formula & system & theory & remark & stable charge across the gap of amorphous InGa3Zn2O8 [e] \\
\hline
oxygen vacancy (V_O) close to the interface between amorphous HfO$_{2}$ and amorphous InGa$_{3}$Zn$_{2}$O$_{8}$ & site in the amorphous HfO$_{2}$ film, 5.5 Å off interface 2, CN = 4 (Hf) & HSE06 & one site in one model; shallow levels aren't counted; a nearby site is lower; a lower state of another sort isn't counted; a lower structure may be missing & 2 \\